DFT results

When ScTi4Pt5 in P4/mmm is calculated with r²SCAN, the T_N is 143 K.
When Ru₄V₃Nb in P4/mmm is calculated with r²SCAN, the T_N is 74 K.
As measured, EuNi2Ge2 (I4/mmm) has a Néel temperature of 30 K (ThCr2Si2 type) and a Curie-Weiss temperature of -8 K. We ran r²SCAN+U on EuNi2Ge2 in I4/mmm and found that its T_N is 16 K, its mean-field estimate of the ordering temperature is 27 K and its asymptotic Curie temperature is 8.8 K.
We ran r²SCAN on Mn₄Sr₇O₁₅ in P2₁/c and found that its T_N is 53 K, its mean-field estimate of the ordering temperature is 161 K, its asymptotic Curie temperature is -157 K, its bandwidth of spin-wave excitations is 31 meV and its maximum spin wave speed c_max is 6.9 km/s.
When MnSrPF in P4/nmm is calculated with r²SCAN, the T_N is 197 K, the mean-field estimate of the ordering temperature is 1110 K, the bandwidth of spin-wave excitations is 136 meV and the maximum spin wave speed c_max is 31 km/s.
We ran r²SCAN on FeCrP in Pnma and found that its T_N is 807 K, its maximum spin wave speed c_max is 73 km/s and its lowest magnon velocity is 34 km/s.
We ran r²SCAN on PdCrV in P4/nmm (remark: The state that began with all its spins parallel has lost its moments, and lies 98 meV per spin above this order in r2SCAN, which is far less than parallel spins do in the model. So its spins don't follow the model, and none of these values can be relied on) and found that its T_N is 1650 K, its mean-field estimate of the ordering temperature is 2880 K, its asymptotic Curie temperature is -4140 K, its bandwidth of spin-wave excitations is 802 meV, its maximum spin wave speed c_max is 160 km/s and its lowest magnon velocity is 100 km/s.
When Ga₄NiCo₂Y in R3̄m is calculated with r²SCAN, the T_N is 222 K and the maximum spin wave speed c_max is 86 km/s.
We ran r²SCAN on Sc2MnGeSi in C2/m and found that its T_N is 632 K, its mean-field estimate of the ordering temperature is 887 K, its asymptotic Curie temperature is -18 K and its bandwidth of spin-wave excitations is 245 meV.
When CoPd2Te4 in C2/m is calculated with r²SCAN, the T_N is 171 K, the mean-field estimate of the ordering temperature is 194 K, the asymptotic Curie temperature is 97 K and the bandwidth of spin-wave excitations is 102 meV.
When NaV2O5 in Pmmn is calculated with r²SCAN+U, the T_N is 13 K.
We ran r²SCAN on VNi3Al2 in P4/mmm and found that its T_N is 137 K and its maximum spin wave speed c_max is 2.0 km/s.
When Mn₂CaAsN in Cmcm is calculated with r²SCAN, the T_N is 661 K and the lowest magnon velocity is 32 km/s.
When Ba3Fe2RhO9 in P-3m1 is calculated with r²SCAN, the T_N is 462 K, the bandwidth of spin-wave excitations is 104 meV and the maximum spin wave speed c_max is 19 km/s.
When AgCoY₂C in P4/mmm is calculated with r²SCAN (remark: The state that began with all its spins parallel has lost its moments, and lies 36 meV per spin above this order in r2SCAN, which is far less than parallel spins do in the model. So its spins don't follow the model, and none of these values can be relied on), the T_N is 304 K, the asymptotic Curie temperature is -419 K and the lowest magnon velocity is 120 km/s.
When Al₅Ni₄Fe in P4/mmm is calculated with r²SCAN (remark: With all its spins parallel, the crystal lies 18 meV per spin above this order in r2SCAN, which is far less than in the model. So its spins don't follow the model, and none of these values can be relied on), the T_N is 254 K, the mean-field estimate of the ordering temperature is 419 K, the asymptotic Curie temperature is -158 K, the bandwidth of spin-wave excitations is 129 meV and the maximum spin wave speed c_max is 43 km/s.